Relaxed structures from a DFT study of Si2H6 adsorbed on Si-terminated PtSi(011) (axes b < a < c) precovered with 3.8 CH3 per nm²

They can include metastable forms and reference structures, such as a clean host or a free molecule. Learned potentials proposed many of the starting structures, and made any amorphous part.

A slab (C6H24Pt48Si50), relaxed in rev-vdW-DF2 with the first 48 atoms held:
128
Lattice="13.2958 0 0 -5.9615 11.8844 0 0 0 25" pbc="T T F"
Si 6.135 1.099 6
Si 12.101 1.52 6
Si 1.321 4.07 6
Si 7.286 4.491 6
Si -3.494 7.041 6
Si 2.472 7.462 6
Si 4.988 10.012 6
Si -2.342 10.433 6
Pt 3.877 0.831 6.859
Pt 8.06 2.352 6.859
Pt -0.938 3.802 6.859
Pt 3.245 5.323 6.859
Pt 7.544 6.773 6.859
Pt -1.569 8.294 6.859
Pt 2.729 9.744 6.859
Pt 6.912 11.265 6.859
Pt 10.164 0.376 7.21
Pt 1.167 1.826 7.21
Pt 5.35 3.347 7.21
Pt 9.648 4.797 7.21
Pt 0.535 6.318 7.21
Pt 4.834 7.768 7.21
Pt -4.279 9.289 7.21
Pt 0.019 10.739 7.21
Si 7.906 0.108 8.069
Si 10.422 2.658 8.069
Si 3.091 3.079 8.069
Si 5.607 5.629 8.069
Si -1.723 6.051 8.069
Si 0.793 8.601 8.069
Si 6.758 9.022 8.069
Si -4.021 11.572 8.069
Si 4.608 0.151 9.099
Si 7.124 2.701 9.099
Si -0.206 3.122 9.099
Si 2.31 5.672 9.099
Si 8.275 6.093 9.099
Si -2.505 8.643 9.099
Si 3.461 9.065 9.099
Si 5.977 11.615 9.099
Pt 0.567 0.984 9.958
Pt 4.866 2.433 9.958
Pt 9.049 3.955 9.958
Pt 0.051 5.405 9.958
Pt 4.234 6.926 9.958
Pt 8.533 8.376 9.958
Pt -0.58 9.897 9.958
Pt 3.719 11.347 9.958
Pt 6.94 0.475 10.267
Pt 11.181 1.959 10.265
Pt 2.126 3.448 10.27
Pt 6.368 4.927 10.271
Pt -2.69 6.416 10.266
Pt 1.553 7.898 10.264
Pt 5.799 9.385 10.256
Pt -3.27 10.876 10.256
Si 2.828 1.299 11.095
Si 8.937 1.646 11.085
Si -1.962 4.269 11.074
Si 4.127 4.614 11.085
Si 6.518 7.241 11.115
Si -0.687 7.583 11.071
Si 1.703 10.212 11.078
Si 7.792 10.548 11.117
Si -0.44 1.19 12.286
Si 5.511 1.626 12.296
Si 8.024 4.173 12.308
Si 0.699 4.584 12.301
Si 3.216 7.135 12.286
Si 9.178 7.557 12.282
Si -1.572 10.096 12.293
Si 4.357 10.549 12.303
Pt 10.496 0.971 13.049
Pt 10.02 5.351 13.043
Pt 5.192 8.35 13.025
Pt -3.904 9.865 13.017
Pt 1.536 2.394 13.096
Pt -1.253 3.367 13.148
Pt 5.685 3.934 13.077
Pt 0.876 6.892 13.06
Pt -1.801 7.795 13.146
Pt 0.392 11.306 13.068
Pt 3.563 0.394 13.156
Pt 7.817 1.878 13.168
Pt 3.01 4.851 13.171
Pt 7.236 6.352 13.208
Pt 2.401 9.313 13.156
Pt 6.663 10.79 13.196
Si 1.284 0.127 14.146
Si 3.794 2.699 14.136
Si 9.77 3.128 14.133
Si -1.015 5.656 14.132
Si 4.958 6.108 14.131
Si 0.134 9.053 14.13
Si 2.651 11.613 14.132
Si 7.469 8.646 14.159
C 4.11 2.385 15.969
C 9.405 3.338 15.973
C -0.657 5.407 15.974
C 4.602 6.394 15.961
C -0.3 9.27 15.955
H -1.349 9.592 16.044
C 3.047 11.342 15.96
H 5.043 1.817 16.096
H 8.34 3.573 16.122
H 0.425 5.495 16.149
H 3.574 6.765 16.088
H -3.386 7.412 16.079
H 4.132 11.201 16.081
H -0.981 4.412 16.308
H 2.536 10.45 16.348
H 3.277 1.802 16.392
H 10.002 4.162 16.389
H 5.302 7.145 16.356
H 0.339 10.036 16.417
H 8.694 0.332 16.55
H 9.649 2.413 16.515
H 4.194 3.336 16.515
H 4.72 5.462 16.532
H -0.173 8.32 16.497
H -1.183 6.171 16.567
H -4.856 10.479 16.703
H 7.885 6.265 16.787
Si 8.878 7.319 17.157
H 6.358 9.328 17.224
Si 7.822 9.39 17.525
H 9.573 6.872 18.41
H 7.968 9.776 18.966

A slab (C6H24Pt48Si50), relaxed in rev-vdW-DF2 with the first 48 atoms held:
128
Lattice="13.2958 0 0 -5.9615 11.8844 0 0 0 25" pbc="T T F"
Si 6.135 1.099 6
Si 12.101 1.52 6
Si 1.321 4.07 6
Si 7.286 4.491 6
Si -3.494 7.041 6
Si 2.472 7.462 6
Si 4.988 10.012 6
Si -2.342 10.433 6
Pt 3.877 0.831 6.859
Pt 8.06 2.352 6.859
Pt -0.938 3.802 6.859
Pt 3.245 5.323 6.859
Pt 7.544 6.773 6.859
Pt -1.569 8.294 6.859
Pt 2.729 9.744 6.859
Pt 6.912 11.265 6.859
Pt 10.164 0.376 7.21
Pt 1.167 1.826 7.21
Pt 5.35 3.347 7.21
Pt 9.648 4.797 7.21
Pt 0.535 6.318 7.21
Pt 4.834 7.768 7.21
Pt -4.279 9.289 7.21
Pt 0.019 10.739 7.21
Si 7.906 0.108 8.069
Si 10.422 2.658 8.069
Si 3.091 3.079 8.069
Si 5.607 5.629 8.069
Si -1.723 6.051 8.069
Si 0.793 8.601 8.069
Si 6.758 9.022 8.069
Si -4.021 11.572 8.069
Si 4.608 0.151 9.099
Si 7.124 2.701 9.099
Si -0.206 3.122 9.099
Si 2.31 5.672 9.099
Si 8.275 6.093 9.099
Si -2.505 8.643 9.099
Si 3.461 9.065 9.099
Si 5.977 11.615 9.099
Pt 0.567 0.984 9.958
Pt 4.866 2.433 9.958
Pt 9.049 3.955 9.958
Pt 0.051 5.405 9.958
Pt 4.234 6.926 9.958
Pt 8.533 8.376 9.958
Pt -0.58 9.897 9.958
Pt 3.719 11.347 9.958
Pt 6.939 0.476 10.267
Pt 11.181 1.96 10.272
Pt 2.127 3.442 10.271
Pt 6.371 4.928 10.265
Pt -2.691 6.416 10.264
Pt 1.543 7.905 10.255
Pt 5.8 9.382 10.256
Pt -3.261 10.872 10.271
Si 2.85 1.298 11.078
Si 8.936 1.647 11.085
Si -1.964 4.273 11.085
Si 4.13 4.613 11.079
Si 6.524 7.237 11.112
Si -0.696 7.588 11.108
Si 1.679 10.213 11.089
Si 7.799 10.541 11.094
Si -0.452 1.201 12.3
Si 5.51 1.627 12.299
Si 8.036 4.182 12.305
Si 0.698 4.578 12.291
Si 3.233 7.124 12.282
Si 9.188 7.574 12.294
Si -1.585 10.112 12.29
Si 4.347 10.555 12.293
Pt 0.897 6.885 13.011
Pt 5.188 8.35 13.021
Pt 10.497 0.971 13.073
Pt 1.537 2.383 13.068
Pt 5.697 3.935 13.068
Pt 10.025 5.372 13.051
Pt -3.927 9.879 13.087
Pt 0.388 11.319 13.092
Pt 3.565 0.404 13.155
Pt 7.817 1.889 13.167
Pt -1.258 3.38 13.172
Pt 3.015 4.834 13.162
Pt 7.238 6.358 13.214
Pt -1.807 7.833 13.205
Pt 2.4 9.307 13.15
Pt 6.662 10.788 13.156
Si 1.29 0.148 14.131
Si 3.8 2.699 14.139
Si 9.764 3.131 14.138
Si -1.008 5.689 14.126
Si 4.962 6.096 14.128
Si 7.463 8.642 14.125
Si 0.133 9.049 14.132
Si 2.642 11.62 14.131
C 0.9 0.308 15.97
C 4.14 2.465 15.987
C 9.384 3.367 15.978
C -0.628 5.502 15.965
C 4.59 6.366 15.957
C 2.978 11.311 15.961
H -0.011 0.91 16.106
H 8.975 4.375 16.143
H 0.168 4.757 16.111
H 3.613 6.86 16.069
H 3.85 10.649 16.073
H -2.002 10.78 16.123
H 4.325 1.407 16.22
H -3.346 7.299 16.161
H 8.648 2.63 16.327
H 5.027 3.046 16.28
H -0.289 6.469 16.368
H 5.368 7.007 16.399
H 2.103 10.828 16.423
H -5.226 11.197 16.409
H 9.149 0.373 16.481
H 1.733 0.8 16.494
H -1.527 5.181 16.512
H 4.565 5.407 16.494
H 3.274 2.814 16.571
H 10.308 3.255 16.566
Si -1.905 9.932 17.35
Si -3.477 8.189 17.352
H 8.435 8.754 17.388
H -0.516 9.387 17.46
H -2.157 10.8 18.545
H -3.28 7.37 18.59

A slab (C6H24Pt48Si50), relaxed in rev-vdW-DF2 with the first 48 atoms held:
128
Lattice="13.2958 0 0 -5.9615 11.8844 0 0 0 25" pbc="T T F"
Si 6.135 1.099 6
Si 12.101 1.52 6
Si 1.321 4.07 6
Si 7.286 4.491 6
Si -3.494 7.041 6
Si 2.472 7.462 6
Si 4.988 10.012 6
Si -2.342 10.433 6
Pt 3.877 0.831 6.859
Pt 8.06 2.352 6.859
Pt -0.938 3.802 6.859
Pt 3.245 5.323 6.859
Pt 7.544 6.773 6.859
Pt -1.569 8.294 6.859
Pt 2.729 9.744 6.859
Pt 6.912 11.265 6.859
Pt 10.164 0.376 7.21
Pt 1.167 1.826 7.21
Pt 5.35 3.347 7.21
Pt 9.648 4.797 7.21
Pt 0.535 6.318 7.21
Pt 4.834 7.768 7.21
Pt -4.279 9.289 7.21
Pt 0.019 10.739 7.21
Si 7.906 0.108 8.069
Si 10.422 2.658 8.069
Si 3.091 3.079 8.069
Si 5.607 5.629 8.069
Si -1.723 6.051 8.069
Si 0.793 8.601 8.069
Si 6.758 9.022 8.069
Si -4.021 11.572 8.069
Si 4.608 0.151 9.099
Si 7.124 2.701 9.099
Si -0.206 3.122 9.099
Si 2.31 5.672 9.099
Si 8.275 6.093 9.099
Si -2.505 8.643 9.099
Si 3.461 9.065 9.099
Si 5.977 11.615 9.099
Pt 0.567 0.984 9.958
Pt 4.866 2.433 9.958
Pt 9.049 3.955 9.958
Pt 0.051 5.405 9.958
Pt 4.234 6.926 9.958
Pt 8.533 8.376 9.958
Pt -0.58 9.897 9.958
Pt 3.719 11.347 9.958
Pt 6.938 0.474 10.264
Pt 11.183 1.961 10.266
Pt 2.125 3.448 10.268
Pt 6.368 4.928 10.27
Pt -2.69 6.414 10.265
Pt 1.552 7.899 10.267
Pt 5.801 9.384 10.258
Pt -3.269 10.875 10.257
Si 2.828 1.299 11.095
Si 8.936 1.646 11.081
Si -1.962 4.27 11.077
Si 4.126 4.614 11.085
Si 6.517 7.24 11.117
Si -0.688 7.583 11.073
Si 1.702 10.213 11.078
Si 7.793 10.549 11.114
Si -0.441 1.189 12.29
Si 5.508 1.629 12.295
Si 8.023 4.176 12.308
Si 0.696 4.586 12.302
Si 3.214 7.136 12.288
Si 9.18 7.556 12.278
Si -1.573 10.095 12.294
Si 4.353 10.548 12.301
Pt 10.495 0.971 13.047
Pt 10.019 5.353 13.044
Pt 5.188 8.348 13.029
Pt -3.906 9.863 13.023
Pt 1.536 2.394 13.087
Pt 5.683 3.937 13.075
Pt 0.874 6.891 13.068
Pt -1.801 7.798 13.148
Pt 0.389 11.308 13.062
Pt 3.562 0.393 13.154
Pt 7.814 1.879 13.161
Pt -1.255 3.368 13.153
Pt 3.007 4.852 13.171
Pt 7.236 6.355 13.214
Pt 2.398 9.314 13.159
Pt 6.66 10.786 13.185
Si 3.791 2.699 14.134
Si 9.767 3.123 14.132
Si -1.018 5.658 14.136
Si 4.955 6.106 14.132
Si 0.136 9.056 14.133
Si 2.652 11.617 14.129
Si 1.285 0.123 14.152
Si 7.471 8.644 14.153
C 4.12 2.391 15.965
C 9.399 3.323 15.98
C -0.676 5.409 15.975
C 4.611 6.386 15.965
C -0.266 9.28 15.968
H 4.045 10.869 16.034
C 3.06 11.354 15.953
H 5.096 1.898 16.09
H 0.322 4.965 16.107
H 3.581 6.746 16.105
H -1.353 9.229 16.131
H 8.383 2.972 16.212
H 12.034 0.987 16.309
H 9.473 4.382 16.266
H 0.086 10.263 16.314
H 3.337 1.74 16.383
H -1.42 4.735 16.423
H 5.311 7.141 16.354
H 2.312 10.711 16.439
H 9.062 0.435 16.479
H 4.127 3.341 16.519
H 4.745 5.453 16.531
H -0.711 6.375 16.5
H 0.742 2.313 16.647
H 10.123 2.736 16.568
H 0.225 8.495 16.562
H 8.015 10.011 16.65
Si -0.097 1.215 17.217
H -3.353 11.365 17.265
Si -4.807 11.13 17.528
H -0.63 1.691 18.537
H -4.937 10.671 18.949

A slab (C6H24Pt48Si50), relaxed in rev-vdW-DF2 with the first 48 atoms held:
128
Lattice="13.2958 0 0 -5.9615 11.8844 0 0 0 25" pbc="T T F"
Si 6.135 1.099 6
Si 12.101 1.52 6
Si 1.321 4.07 6
Si 7.286 4.491 6
Si -3.494 7.041 6
Si 2.472 7.462 6
Si 4.988 10.012 6
Si -2.342 10.433 6
Pt 3.877 0.831 6.859
Pt 8.06 2.352 6.859
Pt -0.938 3.802 6.859
Pt 3.245 5.323 6.859
Pt 7.544 6.773 6.859
Pt -1.569 8.294 6.859
Pt 2.729 9.744 6.859
Pt 6.912 11.265 6.859
Pt 10.164 0.376 7.21
Pt 1.167 1.826 7.21
Pt 5.35 3.347 7.21
Pt 9.648 4.797 7.21
Pt 0.535 6.318 7.21
Pt 4.834 7.768 7.21
Pt -4.279 9.289 7.21
Pt 0.019 10.739 7.21
Si 7.906 0.108 8.069
Si 10.422 2.658 8.069
Si 3.091 3.079 8.069
Si 5.607 5.629 8.069
Si -1.723 6.051 8.069
Si 0.793 8.601 8.069
Si 6.758 9.022 8.069
Si -4.021 11.572 8.069
Si 4.608 0.151 9.099
Si 7.124 2.701 9.099
Si -0.206 3.122 9.099
Si 2.31 5.672 9.099
Si 8.275 6.093 9.099
Si -2.505 8.643 9.099
Si 3.461 9.065 9.099
Si 5.977 11.615 9.099
Pt 0.567 0.984 9.958
Pt 4.866 2.433 9.958
Pt 9.049 3.955 9.958
Pt 0.051 5.405 9.958
Pt 4.234 6.926 9.958
Pt 8.533 8.376 9.958
Pt -0.58 9.897 9.958
Pt 3.719 11.347 9.958
Pt 6.938 0.473 10.264
Pt 11.183 1.959 10.266
Pt 2.123 3.445 10.27
Pt 6.361 4.937 10.258
Pt -2.689 6.417 10.263
Pt 1.552 7.9 10.267
Pt 5.798 9.381 10.257
Pt -3.26 10.873 10.269
Si 2.847 1.3 11.086
Si 8.938 1.645 11.076
Si -1.961 4.27 11.082
Si 4.122 4.616 11.116
Si 6.508 7.239 11.12
Si -0.692 7.588 11.074
Si 1.699 10.214 11.073
Si 7.8 10.538 11.095
Si -0.441 1.195 12.296
Si 5.509 1.619 12.286
Si 8.047 4.168 12.304
Si 0.71 4.588 12.307
Si 3.211 7.14 12.278
Si 9.167 7.567 12.288
Si -1.602 10.108 12.302
Si 4.34 10.549 12.294
Pt 5.707 3.927 13.027
Pt 10.03 5.36 13.043
Pt 0.865 6.901 13.045
Pt 5.178 8.362 13.027
Pt 10.504 0.963 13.062
Pt 1.543 2.389 13.077
Pt -1.814 7.816 13.149
Pt -3.935 9.874 13.089
Pt 0.378 11.303 13.061
Pt 3.561 0.409 13.172
Pt 7.823 1.865 13.156
Pt -1.248 3.37 13.161
Pt 3.008 4.862 13.213
Pt 7.227 6.336 13.197
Pt 2.389 9.316 13.15
Pt 6.662 10.787 13.156
Si 1.287 0.141 14.136
Si 3.808 2.713 14.131
Si 9.774 3.123 14.128
Si -1.011 5.67 14.13
Si 0.127 9.06 14.134
Si 2.643 11.609 14.13
Si 4.943 6.1 14.152
Si 7.447 8.635 14.151
C 0.867 0.286 15.969
C 4.217 2.534 15.964
C 9.403 3.336 15.972
C -0.634 5.421 15.962
H -3.457 7.215 15.992
C -0.242 9.257 15.981
C 3.025 11.348 15.959
H -0.021 0.923 16.1
H 5.003 1.777 16.102
H 0.352 4.942 16.063
H 3.988 10.824 16.058
H 8.344 3.128 16.183
H -1.293 9.011 16.192
H 9.619 4.369 16.28
H -0.063 10.297 16.291
H 4.576 3.499 16.352
H -1.389 4.78 16.438
H 2.245 10.742 16.441
H -5.305 11.172 16.381
H 9.054 0.433 16.475
H 1.708 0.728 16.522
H 3.326 2.232 16.533
H -0.613 6.391 16.482
H 10.028 2.648 16.562
H 0.409 8.59 16.566
H 6.012 7.645 16.854
H 6.93 5.399 16.962
Si 9.213 7.606 17.291
H -4.061 9.097 17.409
Si 7.027 6.779 17.528
H -3.233 7.05 18.395
H 6.688 6.71 18.985

A slab (C6H24Pt48Si50), relaxed in rev-vdW-DF2 with the first 48 atoms held:
128
Lattice="13.2958 0 0 -5.9615 11.8844 0 0 0 25" pbc="T T F"
Si 6.135 1.099 6
Si 12.101 1.52 6
Si 1.321 4.07 6
Si 7.286 4.491 6
Si -3.494 7.041 6
Si 2.472 7.462 6
Si 4.988 10.012 6
Si -2.342 10.433 6
Pt 3.877 0.831 6.859
Pt 8.06 2.352 6.859
Pt -0.938 3.802 6.859
Pt 3.245 5.323 6.859
Pt 7.544 6.773 6.859
Pt -1.569 8.294 6.859
Pt 2.729 9.744 6.859
Pt 6.912 11.265 6.859
Pt 10.164 0.376 7.21
Pt 1.167 1.826 7.21
Pt 5.35 3.347 7.21
Pt 9.648 4.797 7.21
Pt 0.535 6.318 7.21
Pt 4.834 7.768 7.21
Pt -4.279 9.289 7.21
Pt 0.019 10.739 7.21
Si 7.906 0.108 8.069
Si 10.422 2.658 8.069
Si 3.091 3.079 8.069
Si 5.607 5.629 8.069
Si -1.723 6.051 8.069
Si 0.793 8.601 8.069
Si 6.758 9.022 8.069
Si -4.021 11.572 8.069
Si 4.608 0.151 9.099
Si 7.124 2.701 9.099
Si -0.206 3.122 9.099
Si 2.31 5.672 9.099
Si 8.275 6.093 9.099
Si -2.505 8.643 9.099
Si 3.461 9.065 9.099
Si 5.977 11.615 9.099
Pt 0.567 0.984 9.958
Pt 4.866 2.433 9.958
Pt 9.049 3.955 9.958
Pt 0.051 5.405 9.958
Pt 4.234 6.926 9.958
Pt 8.533 8.376 9.958
Pt -0.58 9.897 9.958
Pt 3.719 11.347 9.958
Pt 6.937 0.475 10.263
Pt 11.172 1.963 10.254
Pt 2.132 3.44 10.255
Pt 6.368 4.93 10.269
Pt -2.689 6.419 10.267
Pt 1.552 7.903 10.271
Pt 5.794 9.385 10.269
Pt -3.257 10.87 10.266
Si 2.857 1.294 11.115
Si 8.933 1.646 11.108
Si -1.99 4.272 11.091
Si 4.133 4.597 11.095
Si 6.518 7.239 11.077
Si -0.693 7.589 11.085
Si 1.703 10.215 11.083
Si 7.797 10.556 11.077
Si -0.436 1.183 12.282
Si 5.521 1.633 12.295
Si 8.047 4.17 12.293
Si 0.681 4.611 12.293
Si 3.215 7.14 12.299
Si 9.178 7.569 12.299
Si -1.594 10.125 12.306
Si 4.365 10.52 12.289
Pt 10.524 0.943 13.011
Pt 1.521 2.407 13.02
Pt 0.398 11.313 13.047
Pt 5.703 3.939 13.084
Pt 10.016 5.377 13.099
Pt 0.869 6.913 13.071
Pt 5.205 8.325 13.062
Pt -3.933 9.878 13.068
Pt 3.572 0.415 13.218
Pt 7.825 1.89 13.203
Pt -1.27 3.365 13.151
Pt 2.995 4.843 13.156
Pt 7.232 6.347 13.154
Pt -1.811 7.831 13.167
Pt 2.409 9.32 13.169
Pt 6.681 10.777 13.158
Si 1.293 0.156 14.128
Si 3.8 2.697 14.136
Si -1.021 5.676 14.13
Si 4.956 6.091 14.13
Si 7.466 8.642 14.136
Si 0.135 9.074 14.137
Si 2.663 11.626 14.121
Si 9.76 3.111 14.153
C 0.893 0.421 15.951
H -0.104 0.877 16.047
H 6.44 1.56 15.973
C -0.666 5.359 15.956
C 4.546 6.278 15.962
C 7.801 8.4 15.984
C -0.261 9.319 15.97
C 3.049 11.434 15.958
H 0.198 4.685 16.053
H 3.689 6.958 16.08
H -0.789 10.275 16.104
H 3.825 10.667 16.099
H 8.005 7.343 16.208
H -0.902 8.511 16.349
H 8.676 8.995 16.288
H 9.376 0.508 16.358
H 1.639 1.093 16.4
H -1.541 4.887 16.428
H 4.287 5.301 16.395
H -0.435 6.3 16.476
H 5.41 6.693 16.503
H 2.146 11.14 16.513
H -5.062 11.349 16.494
H 6.925 8.728 16.566
H 0.67 9.339 16.557
H 6.702 3.869 16.701
Si 6.349 2.486 17.14
H 3.205 3.202 17.319
H 3.729 0.99 18.148
Si 4.205 2.408 18.098
H 7.342 2.047 18.172
H 4.232 2.94 19.496

A slab (C6H24Pt48Si50), relaxed in rev-vdW-DF2 with the first 48 atoms held:
128
Lattice="13.2958 0 0 -5.9615 11.8844 0 0 0 25" pbc="T T F"
Si 6.135 1.099 6
Si 12.101 1.52 6
Si 1.321 4.07 6
Si 7.286 4.491 6
Si -3.494 7.041 6
Si 2.472 7.462 6
Si 4.988 10.012 6
Si -2.342 10.433 6
Pt 3.877 0.831 6.859
Pt 8.06 2.352 6.859
Pt -0.938 3.802 6.859
Pt 3.245 5.323 6.859
Pt 7.544 6.773 6.859
Pt -1.569 8.294 6.859
Pt 2.729 9.744 6.859
Pt 6.912 11.265 6.859
Pt 10.164 0.376 7.21
Pt 1.167 1.826 7.21
Pt 5.35 3.347 7.21
Pt 9.648 4.797 7.21
Pt 0.535 6.318 7.21
Pt 4.834 7.768 7.21
Pt -4.279 9.289 7.21
Pt 0.019 10.739 7.21
Si 7.906 0.108 8.069
Si 10.422 2.658 8.069
Si 3.091 3.079 8.069
Si 5.607 5.629 8.069
Si -1.723 6.051 8.069
Si 0.793 8.601 8.069
Si 6.758 9.022 8.069
Si -4.021 11.572 8.069
Si 4.608 0.151 9.099
Si 7.124 2.701 9.099
Si -0.206 3.122 9.099
Si 2.31 5.672 9.099
Si 8.275 6.093 9.099
Si -2.505 8.643 9.099
Si 3.461 9.065 9.099
Si 5.977 11.615 9.099
Pt 0.567 0.984 9.958
Pt 4.866 2.433 9.958
Pt 9.049 3.955 9.958
Pt 0.051 5.405 9.958
Pt 4.234 6.926 9.958
Pt 8.533 8.376 9.958
Pt -0.58 9.897 9.958
Pt 3.719 11.347 9.958
Pt 6.938 0.473 10.267
Pt 11.183 1.958 10.263
Pt 2.123 3.445 10.27
Pt 6.361 4.936 10.258
Pt -2.688 6.418 10.267
Pt 1.551 7.899 10.264
Pt 5.798 9.381 10.256
Pt -3.259 10.873 10.269
Si 2.848 1.3 11.086
Si 8.939 1.645 11.078
Si -1.962 4.269 11.08
Si 4.123 4.615 11.116
Si 6.509 7.239 11.12
Si -0.692 7.588 11.077
Si 1.699 10.213 11.072
Si 7.8 10.538 11.094
Si -0.44 1.194 12.294
Si 5.511 1.618 12.287
Si 8.049 4.168 12.304
Si 0.711 4.588 12.307
Si 3.212 7.138 12.277
Si 9.171 7.565 12.289
Si -1.601 10.106 12.302
Si 4.341 10.549 12.295
Pt 5.709 3.926 13.028
Pt 10.033 5.359 13.05
Pt 0.867 6.901 13.041
Pt 5.179 8.361 13.026
Pt 10.505 0.963 13.06
Pt 1.545 2.388 13.075
Pt 2.39 9.316 13.148
Pt -3.933 9.874 13.089
Pt 0.378 11.301 13.065
Pt 3.563 0.408 13.173
Pt 7.823 1.866 13.157
Pt -1.247 3.368 13.157
Pt 3.009 4.861 13.213
Pt 7.229 6.336 13.198
Pt -1.812 7.815 13.155
Pt 6.662 10.787 13.155
Si 1.288 0.142 14.134
Si 3.81 2.713 14.131
Si 9.771 3.122 14.128
Si -1.01 5.668 14.13
Si 7.448 8.635 14.146
Si 0.127 9.059 14.136
Si 2.64 11.611 14.131
Si 4.945 6.099 14.154
C 0.861 0.292 15.966
C 4.214 2.535 15.965
C 9.374 3.347 15.959
C -0.637 5.415 15.97
H -3.465 7.311 15.963
C -0.253 9.257 15.973
C 2.993 11.37 15.977
H -0.028 0.928 16.09
H 4.992 1.769 16.108
H 8.393 3.836 16.063
H -1.244 9.719 16.098
H 0.418 5.658 16.167
H 3.035 10.301 16.231
H 3.961 11.824 16.233
H -0.811 4.37 16.263
H 4.583 3.497 16.351
H 10.134 3.981 16.44
H -5.311 11.18 16.382
H 1.699 0.739 16.52
H 3.318 2.245 16.533
H 9.341 2.375 16.473
H -0.252 8.278 16.474
H 0.501 9.901 16.451
H -1.278 6.069 16.581
H 2.201 11.849 16.574
H 6.018 7.816 16.877
H 6.9 5.557 16.992
Si 9.226 7.727 17.264
H -4.021 9.219 17.366
Si 7.031 6.942 17.543
H -3.216 7.17 18.365
H 6.712 6.89 19.006
